First-principles data

We ran r2SCAN on Zn<sub>11</sub>Nd (space group I4<sub>1</sub>/amd) and found that its interband ε<sub>2</sub> at 0.5 eV is 64, its interband ε<sub>2</sub> at 0.75 eV is 54, its interband ε<sub>2</sub> at 1 eV is 40, its interband ε<sub>2</sub> at 1.25 eV is 36, its interband ε<sub>2</sub> at 1.5 eV is 42 and its interband ε<sub>2</sub> at 2 eV is 46. We ran r2SCAN on TiRuRhGa (space group F-43m) and found that its interband ε<sub>2</sub> at 3 eV is 28 and its interband ε<sub>2</sub> at 5 eV is 11. We ran r2SCAN on NiPrSi<sub>2</sub> (space group Cmcm) and found that its interband ε<sub>2</sub> at 0.5 eV is 33, its interband ε<sub>2</sub> at 0.75 eV is 19, its interband ε<sub>2</sub> at 1 eV is 16, its interband ε<sub>2</sub> at 1.25 eV is 18, its interband ε<sub>2</sub> at 1.5 eV is 19 and its interband ε<sub>2</sub> at 2 eV is 18. When In<sub>2</sub>IrY (space group Cmcm) is calculated with r2SCAN, the interband ε<sub>2</sub> at 0.5 eV is 42, the interband ε<sub>2</sub> at 0.75 eV is 27, the interband ε<sub>2</sub> at 1 eV is 27, the interband ε<sub>2</sub> at 1.25 eV is 20, the interband ε<sub>2</sub> at 1.5 eV is 19 and the interband ε<sub>2</sub> at 2 eV is 18.